First-principles data

HgPtCl6 (No. 12), +3% uniaxial strain along [001] by HSE06+D3 => unit cell dimension a 6.370 Å, b 10.62 Å, lattice parameter c 6.548 Å, density ρ 4.871 g/cm3, average nearest-neighbor distance ⟨dNN⟩ 2.350 Å, smallest first-neighbour distance of mercury 2.594 Å
4H-tin disulfide, +4.5% biaxial strain in the (0001) plane by r2SCAN+D3(BJ) => unit cell dimension a 3.823 Å, lattice parameter c 11.46 Å, density ρ 4.184 g/cm3, average nearest-neighbor distance ⟨dNN⟩ 2.615 Å, smallest first-neighbour distance of sulfur 2.614 Å, longest S–X distance (X = first-shell neighbor) 2.616 Å; vs lab value: unstrained SnS2 (berndtite-4H, P63mc): a = 3.65, c = 11.8 Å; unstrained SnS2 (α): density 4.5 g/cm³
Na2CaGeCl6 (No. 146), -0.75% biaxial strain in the (0001) plane by r2SCAN => unit cell dimension a 6.875 Å, lattice parameter c 18.71 Å, density ρ 2.416 g/cm3, average nearest-neighbor distance ⟨dNN⟩ 2.697 Å, smallest first-neighbour distance of chlorine 2.669 Å, longest Cl–X distance (X = first-shell neighbor) 2.859 Å
indium oxide (No. 194) by HSE06 => unit cell dimension a 3.506 Å, lattice parameter c 12.54 Å, density ρ 6.907 g/cm3, average nearest-neighbor distance ⟨dNN⟩ 2.123 Å; vs lab value: In2O3 (phase not stated): density 7.179 g/cm³ (cubic)